Calculated properties

According to rev-vdW-DF2, Ge4SeS3 (Pm) has an E_f of -0.36 eV atom⁻¹.